1. a-InGaO (In:Ga = 2:1), O atom (bonded to 4 In at 2.18 to 2.38 Å), defect-free, quenched sample 4: HSE06 on r2SCAN geometries (remark: such values missed their lab check; a learned potential made the glass) nuclear quadrupole coupling constant C_Q of ¹⁷O -3.26 MHz
2. a-InZnO (In:Zn = 2:1), O atom (bonded to 3 In; 3.34 Å from the defect) at an O vacancy with one H 3.1 Å away (charge -1; as H on metal; the missing O was bonded to 3 In; the metals nearest to the vacant site are In at 1.5 Å, In at 2.1 Å, In at 2.4 Å, Zn at 2.4 Å and In at 3.6 Å): LAK on r2SCAN geometries (remark: such values missed their lab check; a learned potential made the glass; it may ionize in a larger cell; metals trap two of the electrons, and in HSE06 such forms are almost never as stable as charge +1; includes a lasting rearrangement of the glass) nuclear quadrupole coupling constant C_Q of ¹⁷O 3.55 MHz
3. amorphous indium gallium zinc oxide with an atomic ratio of In:Ga:Zn = 2:3:1, O atom (bonded to 2 In and 1 Ga; 2.88 Å from the defect) at an O vacancy holding two H (charge 0; as two H on metals; the missing O was bonded to 1 In and 2 Ga; nearest metals Ga at 2.0 Å, In at 2.1 Å, Ga at 2.5 Å, In at 3.0 Å and Ga at 3.4 Å): LAK on r2SCAN geometries (remark: such values missed their lab check; a learned potential made the glass) nuclear quadrupole coupling constant C_Q of ¹⁷O 4.75 MHz
4. amorphous indium gallium zinc oxide with an atomic ratio of In:Ga:Zn = 1:1:4, O atom (bonded to 1 Ga and 3 Zn; 2.41 Å from the defect) at an O vacancy (charge 0; the missing O was bonded to 2 In and 2 Zn; nearest metals In at 1.5 Å, Zn at 1.8 Å, Zn at 2.2 Å, Ga at 3.0 Å and In at 3.1 Å): DFT (r2SCAN) (remark: such values missed their lab check; a learned potential made the glass) nuclear quadrupole coupling constant C_Q of ¹⁷O 3.64 MHz, asymmetry parameter of the nuclear quadrupole interaction 0.58
5. amorphous Ga2O3, O atom (bonded to 4 Ga; to 3 Ga without the defect; 2.64 Å from the defect) at an O vacancy (charge +2; the missing O was bonded to 3 Ga; nearest metals Ga at 1.9 Å, Ga at 1.9 Å, Ga at 2.0 Å, Ga at 3.1 Å and Ga at 3.2 Å): HSE06 on r2SCAN geometries (remark: such values missed their lab check; a learned potential made the glass) nuclear quadrupole coupling constant C_Q of ¹⁷O 4.98 MHz
6. a-InGaO (In:Ga = 1:5), O atom (bonded to 1 In and 2 Ga; to 2 In and 2 Ga without the defect; 2.25 Å from the defect) at an O vacancy (charge +2; the missing O was bonded to 4 Ga; nearest metals Ga at 2.2 Å, Ga at 2.3 Å, Ga at 3.1 Å, Ga at 3.1 Å and Ga at 3.1 Å): LAK on r2SCAN geometries (remark: such values missed their lab check; a learned potential made the glass; includes a lasting rearrangement of the glass) nuclear quadrupole coupling constant C_Q of ¹⁷O 5.18 MHz
7. amorphous In-Ga-Zn oxide (In:Ga:Zn = 2:1:2), O atom (bonded to 2 In and 2 Zn; 3.66 Å from the defect) at interstitial H (charge -1; as a hydroxyl; nearest metals Zn at 2.4 Å, Zn at 2.5 Å, In at 2.7 Å, In at 2.9 Å and In at 3.0 Å): LAK on r2SCAN geometries (remark: such values missed their lab check; a learned potential made the glass; it may ionize in a larger cell; metals trap two of the electrons, and in HSE06 such forms are almost never as stable as charge +1; includes a lasting rearrangement of the glass) nuclear quadrupole coupling constant C_Q of ¹⁷O 2.56 MHz
8. amorphous indium gallium zinc oxide with an atomic ratio of In:Ga:Zn = 1:4:1, O atom (bonded to 2 Ga and 1 Zn; 2.48 Å from the defect) at an O vacancy (charge +2; the missing O was bonded to 2 Ga and 1 Zn; nearest metals Ga at 1.6 Å, Ga at 2.4 Å, Zn at 2.7 Å, Ga at 3.0 Å and Ga at 3.5 Å): DFT (r2SCAN) (remark: such values missed their lab check; a learned potential made the glass; includes a lasting rearrangement of the glass) nuclear quadrupole coupling constant C_Q of ¹⁷O 6.45 MHz, asymmetry parameter of the nuclear quadrupole interaction 0.45